Calculated properties

Crystal & Symmetry & Method & B$_{0}$ [GPa] \\
\hline
RhCuGeS$_{4}$ & No. 74 & r²SCAN & 106 \\
SnMoO4 & I41md & r²SCAN & 230 \\
C$_{10}$H$_{12}$MnN$_{2}$O$_{6}$ & No. 15 & r²SCAN+rVV10 & 26 \\
NiSrF$_{4}$ & No. 36 & r²SCAN+U & 77 \\
Ni2Pt2Cu & Immm & r²SCAN & 221 \\
ordered W$_{0.25}$Mo$_{0.75}$ & No. 63 & r²SCAN & 285 \\
PtRhCa$_{6}$ & No. 38 & r²SCAN+rVV10 & 30 \\
CuMg$_{3}$Ca$_{4}$ & No. 123 & r²SCAN & 29 \\
CsSnSb & P63mc & r²SCAN+rVV10 & 25 \\
TcRb$_{2}$F$_{6}$ & No. 164 & r²SCAN & 30 \\
SnNi$_{6}$Y$_{12}$ & No. 204 & r²SCAN & 60 \\
KSb & P21/c & r²SCAN+rVV10 & 18 \\
monoclinic double perovskite HfMgLa$_{2}$O$_{6}$ & - & r²SCAN & 151 \\
Zn$_{4}$MgSc & No. 216 & r²SCAN & 83 \\
Hf2V3Rh & R-3m & r²SCAN & 184 \\
Y5Si4 & P21/c & r²SCAN & 76 \\